At the TM level, tungstic oxide (WO3) (P-421m) (biaxially strained by -2.25% in the (100) plane) shows a mean in-plane stress, positive in tension of -1.903 GPa.
According to HISS, Sn3Si4C3 (R3m) (biaxially strained by +2% in the (0001) plane) has a mean in-plane stress, positive in tension of 4.432 GPa.